Calculated properties

- monoclinic AlMo [P2/m, no. 10]: EAM (force field) average volume per atom 16.8 Å³ per atom